formula  symmetry  method  calculated smallest direct gap [eV]
MoS₃SeW  P3m1, No. 156  HSE06  1.512
lanthanum yttrium aluminum oxide LaYAl₂O₆  I4̄2m, No. 121  WC  3.605